triclinic C16H18S2 (space group P-1) by r2SCAN+rVV10 → hole effective mass at 27° from [110] 3.0 mₑ, hole effective mass at 11° from [1−10] 5.7 mₑ, m* of holes at 6° from the normal to (001) 17 mₑ
orthorhombic Ca3AgIn (space group Cmcm) by DFT-r2SCAN → E_form -0.3 eV/atom